Within PBE, V substituting for Hf (next to 2 C and 1 N) in Hf2Ti2CN (Pm) (25% V) is found to have a density of states within about 0.4 eV of the Fermi level of 0.541 states/eV per atom.